Simulation summary

Calculations on Ga3 In1 S2 Te4 (space group P1, no. 1) with r2SCAN yield an E_form of -0.53 eV atom⁻¹.

With RPA@r2SCAN, we obtain for Ge2 O6 Zr1 (space group P-31m, no. 162) an E_form of -2.46 eV atom⁻¹.

Calculations on C5 Si4 Ti1 (space group I-4, no. 82) with MS0 yield an E_form of -0.14 eV atom⁻¹.

With r2SCAN, we obtain for As1 I5 Pb4 (space group C2/m, no. 12) an E_form of -0.73 eV atom⁻¹.

Calculations on Rb1 Rh1 Te2 (space group R-3m, no. 166) with WC (remark: doubtful: it includes the strain energy of another functional's geometry) yield an E_form of -0.61 eV atom⁻¹.

With SOGGA, we obtain for Cl4 Hg1 In2 Pb1 (space group C2/m, no. 12) an E_form of -0.77 eV atom⁻¹.

Calculations on Au4 Ca1 Pd2 (space group I4/mmm, no. 139) with r2SCAN-L (remark: doubtful: it includes the strain energy of another functional's geometry) yield an E_form of -0.43 eV atom⁻¹.

Calculations on Ba3 In2 Zn1 (space group P4/mmm, no. 123) with r2SCAN yield an E_form of -0.39 eV atom⁻¹.

Experimentally, CaF2 (Fm-3m) has a formation enthalpy of -1215 kJ/mol (fluorite, 298 K). Calculations on alpha-calcium fluoride with RPA@r2SCAN yield an E_form of -4.19 eV atom⁻¹.

Calculations on HfGeO4 (space group Pmmm) with PBEsol yield an E_form of -2.52 eV atom⁻¹.

With LDA, we obtain for sodium hexachlorotitanate (space group P-3m1, no. 164) an E_form of -1.85 eV atom⁻¹.

Calculations on Ag1 Ni1 Sn1 (space group P4/nmm, no. 129) with LDA (remark: doubtful: it includes the strain energy of another functional's geometry) yield an E_form of 0.02 eV atom⁻¹.

Calculations on NiCdGa (space group Amm2) with PET-OMat-S (machine-learned potential) yield an E_form of -0.13 eV atom⁻¹.

Calculations on Ba3 Hf2 S7 (space group I4/mmm, no. 139) with PBEsol yield an E_form of -1.96 eV atom⁻¹.

With HSE06, we obtain for Cd5ZnS4Te2 (space group P3m1) an E_form of -0.65 eV atom⁻¹.

Calculations on Ge2 Ni1 Ru1 (space group P4/mmm, no. 123) with HSE06 yield an E_form of -0.20 eV atom⁻¹.

With PET-OMAD-S (machine-learned potential), we obtain for CsCd4As3 (space group P4/mmm) an E_form of -0.24 eV atom⁻¹.

Calculations on Sb2Te2SeS (space group P-1) with PBEsol yield an E_form of -0.12 eV atom⁻¹.

Calculations on Au2 In1 Pd1 (space group P4/mmm, no. 123) with vdW-DF-C09 yield an E_form of -0.27 eV atom⁻¹.

Calculations on C3 Hf1 Ti2 (space group P3m1, no. 156) with RPA@r2SCAN yield an E_form of -0.20 eV atom⁻¹.

Calculations on B1 Ca1 Pt3 (space group P4mm, no. 99) with PET-OMAD-S (machine-learned potential) yield an E_form of -0.70 eV atom⁻¹.

Calculations on Bi2 Mg1 Rb2 Sr1 (space group P-4m2, no. 115) with LDA yield an E_form of -0.68 eV atom⁻¹.

With PET-OMat-S+D3(BJ) (machine-learned potential), we obtain for Hf1 I6 K2 (space group R-3, no. 148) an E_form of -1.49 eV atom⁻¹.

Calculations on La2LuZr3Ga4 (space group C222) with r2SCAN yield an E_form of -0.49 eV atom⁻¹.